Calculated properties

TiTaMn2 (No. 225) by r2SCAN meta-GGA -> real dielectric function ε_1(633 nm) 18, imaginary part of the relative permittivity at 633 nm 25
BaSrRuO4 (I4mm) by r2SCAN meta-GGA -> real dielectric function ε_1(633 nm) 5.6, imaginary part of the relative permittivity at 633 nm 0.53
ordered Ag3In0.5Ga0.5 (No. 123) by r2SCAN meta-GGA -> real dielectric function ε_1(633 nm) -22, imaginary part of the relative permittivity at 633 nm 6.9
La4BCl4 (No. 12) by r2SCAN+rVV10 -> real dielectric function ε_1(633 nm) 1.2, imaginary part of the relative permittivity at 633 nm 5.7
Zr4Rh3Au (Imm2) by r2SCAN meta-GGA -> real dielectric function ε_1(633 nm) 1.2, imaginary part of the relative permittivity at 633 nm 22
La2MnAuC (No. 123) by r2SCAN meta-GGA -> real dielectric function ε_1(633 nm) -0.79, imaginary part of the relative permittivity at 633 nm 14
Au8Zn3Ga2 (Cmmm) by r2SCAN meta-GGA -> real dielectric function ε_1(633 nm) -22, imaginary part of the relative permittivity at 633 nm 7.5
TmAl (Pbcm) by r2SCAN meta-GGA -> real dielectric function ε_1(633 nm) -4.0, imaginary part of the relative permittivity at 633 nm 20
SrLaPd2 (Amm2) by r2SCAN meta-GGA -> real dielectric function ε_1(633 nm) 0.21, imaginary part of the relative permittivity at 633 nm 12
CaIr4Ga6 (No. 121) by r2SCAN meta-GGA -> real dielectric function ε_1(633 nm) -1.6, imaginary part of the relative permittivity at 633 nm 15
VCrB2 (No. 38) by r2SCAN meta-GGA -> real dielectric function ε_1(633 nm) -0.21, imaginary part of the relative permittivity at 633 nm 21
LaGa2Sn (No. 123) by r2SCAN meta-GGA -> real dielectric function ε_1(633 nm) -20, imaginary part of the relative permittivity at 633 nm 26
LaPtZnGa2 (Imm2) by r2SCAN meta-GGA -> real dielectric function ε_1(633 nm) -10, imaginary part of the relative permittivity at 633 nm 17
Sr5Rh2Bi (No. 140) by r2SCAN meta-GGA -> real dielectric function ε_1(633 nm) 4.3, imaginary part of the relative permittivity at 633 nm 12
Ni5As4 (No. 12) by r2SCAN meta-GGA -> real dielectric function ε_1(633 nm) -7.2, imaginary part of the relative permittivity at 633 nm 17
Ca2GaSi (No. 38) by r2SCAN meta-GGA -> real dielectric function ε_1(633 nm) 6.8, imaginary part of the relative permittivity at 633 nm 21
ScHf2B6 (No. 191) by r2SCAN meta-GGA -> real dielectric function ε_1(633 nm) 8.6, imaginary part of the relative permittivity at 633 nm 14
Ac4Bi2N2S (No. 12) by r2SCAN+rVV10 -> real dielectric function ε_1(633 nm) 11, imaginary part of the relative permittivity at 633 nm 3.9
Rh2FeSn (Fm-3m) by r2SCAN meta-GGA -> real dielectric function ε_1(633 nm) 5.6, imaginary part of the relative permittivity at 633 nm 25
AgSn4Se8 (R-3m) by r2SCAN+rVV10 -> real dielectric function ε_1(633 nm) 9.7, imaginary part of the relative permittivity at 633 nm 4.2
Sc2Rh (No. 227) by r2SCAN meta-GGA -> real dielectric function ε_1(633 nm) 7.3, imaginary part of the relative permittivity at 633 nm 22
Y3Ru2Sn7 (Cmmm) by r2SCAN meta-GGA -> real dielectric function ε_1(633 nm) 1.8, imaginary part of the relative permittivity at 633 nm 19
Cs3Ca4F12 (No. 229) by r2SCAN meta-GGA -> real dielectric function ε_1(633 nm) 2.0, imaginary part of the relative permittivity at 633 nm 0.00
Ti3Cu2 (No. 139) by r2SCAN meta-GGA -> real dielectric function ε_1(633 nm) 0.41, imaginary part of the relative permittivity at 633 nm 27
BaAuAlSn2 (No. 107) by r2SCAN meta-GGA -> real dielectric function ε_1(633 nm) -0.82, imaginary part of the relative permittivity at 633 nm 18
YbCuBi (No. 194) by r2SCAN meta-GGA -> real dielectric function ε_1(633 nm) 23, imaginary part of the relative permittivity at 633 nm 27
SrIrPdAl5 (No. 44) by r2SCAN meta-GGA -> real dielectric function ε_1(633 nm) -8.3, imaginary part of the relative permittivity at 633 nm 12
Ca2CuAu4Ge3 (No. 115) by r2SCAN meta-GGA -> real dielectric function ε_1(633 nm) -4.4, imaginary part of the relative permittivity at 633 nm 15
Ca2Au4Zn3In (P-4m2) by r2SCAN meta-GGA -> real dielectric function ε_1(633 nm) -19, imaginary part of the relative permittivity at 633 nm 12
Mg3HfRh4 (No. 123) by r2SCAN meta-GGA -> real dielectric function ε_1(633 nm) -2.9, imaginary part of the relative permittivity at 633 nm 21
Mn3Sn (No. 223) by r2SCAN meta-GGA -> real dielectric function ε_1(633 nm) -3.8, imaginary part of the relative permittivity at 633 nm 19
TiV3Al2C2 (No. 156) by r2SCAN meta-GGA -> real dielectric function ε_1(633 nm) 6.0, imaginary part of the relative permittivity at 633 nm 16